{"compound": "NbBrCl", "space_group": "P3m1", "method": "HSE06+D3(BJ)", "density of states N(E) averaged over approximately E_F ± 0.2 eV [states/eV per atom]": 0.344, "⟨v_F⟩ [10⁵ m/s]": 6.459}